{"formula": "O4SnTi(010) surface", "sg": "#65", "case": "10.1 Å thick", "xc": "PBE", "mean distance to the nearest neighbour [Å]": 1.982, "distance between the film's outermost nuclei [Å]": 9.077, "shortest distance between two atoms [Å]": 1.861}
{"formula": "F6GeNaTl", "sg": "#216", "xc": "PET-MAD-S 1.6 (machine-learned potential)", "formation energy [eV per atom]": -2.70}
{"formula": "defect chalcopyrite mercury gallium selenide", "xc": "HSE06@PBE", "theoretical widest gap near the Fermi level [eV]": 1.781, "theoretical gap between filled and empty levels [eV]": 1.781, "measured": "band gap = 1.95 eV (300 K, unpolarized, optical absorption)"}
{"formula": "Hg3S2Te(11-20) surface", "sg": "#156", "case": "6.6 Å thick", "xc": "PBE", "electron affinity [eV]": 4.59}
{"formula": "CdMg4O6Zn", "sg": "#8", "xc": "SevenNet-l3i5 (machine-learned potential)", "transverse speed of sound in a polycrystal [km/s]": 3.161, "elastic Debye temperature [K]": 449.7}
{"formula": "L12 ZrIr3", "sg": "Pm-3m", "case": "(111) surface, 9.2 Å film", "xc": "BLYP", "remark": "doubtful: it includes the strain energy of another functional's geometry", "surface energy [J/m²]": 1.96}
{"formula": "Co2Ni8PdPt", "sg": "#6", "xc": "PET-OMat-S (machine-learned potential)", "bulk modulus [GPa]": 194}
{"formula": "CGa2S(11-20) surface", "sg": "#160", "case": "3.5 Å thick", "xc": "PBE", "mean distance to the nearest neighbour [Å]": 2.037, "distance between the film's outermost nuclei [Å]": 2.003, "shortest distance between two atoms [Å]": 1.938}
{"formula": "AuMg5(10-10) surface", "sg": "#155", "case": "4.6 Å thick", "xc": "LDA", "work function [eV]": 3.03}
{"formula": "ordered Hg0.6Zn0.4Se0.4Te0.6", "sg": "#160", "xc": "r2SCAN+D3(BJ)-ATM", "remark": "doubtful: it includes the strain energy of another functional's geometry", "formation energy [eV per atom]": -0.33}
{"formula": "CSi3(11-20) surface", "sg": "#160", "case": "4.9 Å thick", "xc": "PBE", "remark": "doubtful: it includes the strain energy of another functional's geometry", "surface energy [J/m²]": 0.97}
{"formula": "Co3Ge2SiTi3", "sg": "#174", "xc": "LDA", "volume [Å³ per atom]": 12.8}
{"formula": "InGaSSe", "case": "Pb substituting for In in a sheet, 1 in 9", "xc": "HSE06", "remark": "doubtful: the step to a band edge, which was taken from another method's bands, may not hold here", "electron affinity [eV]": 4.28}
{"formula": "As2LaPd2(100) surface", "sg": "#139", "case": "6.4 Å thick", "xc": "LDA", "work function [eV]": 4.13}
{"formula": "AlGaInN3", "sg": "#8", "xc": "PBEsol", "lattice constant a [Å]": 5.667, "lattice constant b [Å]": 9.814, "lattice constant c [Å]": 5.328, "density [g/cm³]": 5.684, "mean distance to the nearest neighbour [Å]": 1.944, "β of the conventional cell [°]": 90.08}
{"formula": "indium bismuthide(10-10) surface", "sg": "#194", "case": "10.8 Å thick", "xc": "PBE+D3(BJ)", "remark": "doubtful: it includes the strain energy of another functional's geometry", "surface energy [J/m²]": 0.57}